Calculated properties

With DD-PBE0 on HSE06 geometries, we obtain for the barium-sulfur pair (Ba_Hf–S_O) in monoclinic HfO2 [P2_1/c, No. 14] (charge +1, spin 1/2, on the O site with 3 Hf at a mean 2.08 Å, about C1 symmetry, nucleus: Ba with 7 O at 2.34 to 3.36 Å and 1 S at 2.84 Å, part of the defect, 2.84 Å from the atom with the most spin) (remark: this charge is never the stable one; the sign means little, as η is near 1) a quadrupole coupling constant eQV_zz/h of ¹³⁷Ba of -137 MHz.